First-principles data

clean Ru(0001), reaction Ru(dmbd)(CO)3 → C9H9O3Ru* + H* (dissociative adsorption; dmbd = 2,3-dimethylbutadiene), 1.01 nm² supercell by RPBE//r2SCAN+rVV10 (remark: not checked against measurements) => adsorption energy before reaction (negative if bound) -0.71 eV
amorphous InGaZnO$_4$ with a low mass density of 5.24 g cm⁻³, O atom (neighbours Ga at 1.88 Å (which has 4 O), Zn at 1.98 Å (4 O), In at 2.24 Å (7 O); 2.75 Å from the defect) at an O vacancy (charge +1; the missing O was bonded to 1 In, 2 Ga and 1 Zn; nearest metals Ga at 1.8 Å, Ga at 1.9 Å, In at 2.7 Å, Zn at 2.9 Å and Zn at 3.7 Å) by LAK on r2SCAN geometries (remark: a learned potential made the glass; this form is never the stable one in HSE06) => l = 0 component of the spin population in the atom's PAW augmentation sphere 0.004 electrons, n$_p$↑ − n$_p$↓ within the atomic PAW sphere 0.065 electrons
oxygen-doped P6₃mc GaN with 2.08% substitution on the nitrogen sublattice (9.2×10²⁰ dopant atoms/cm³), periodically repeated neutral dopants, lattice constants fixed at the undoped r2SCAN values, no SOC by HSE06 on r2SCAN geometries (remark: not checked against measurements) => band velocity renormalization v/v$_{undoped}$ at the Fermi surface (corrected for Brillouin-zone folding) 1, Bloch spectral weight of the unfolded band at the Fermi level E$_F$ 88 %, site-projected band weight on O (Fermi surface) 3.3 %, site-projected band weight at the Fermi surface (replaced atom, before doping) 1.4 %
the aqueous cleavage of the Si-O bond of Si(OH)F2-OSiH3 (a cluster model of SiO2) by H2F3⁻, 3 further explicit waters, etchant at 1 mol/L, associative path by ωB97M-V/SMD//B3LYP-D4 (remark: this method missed its lab check) => electronic energy ΔE of the third reaction intermediate (adduct) measured from the separated reactants -109.2 kJ/mol, electronic energy of TS4 (H transfer) relative to the separated reactants -108.6 kJ/mol, ΔE$_{el}$ for separated reactants → Int4 (adduct) -108.8 kJ/mol, electronic energy of the fifth transition state relative to the separated reactants (Si-O breaks and H transfer) -73.6 kJ/mol, electronic energy of the product complex relative to the isolated reactants -136.6 kJ/mol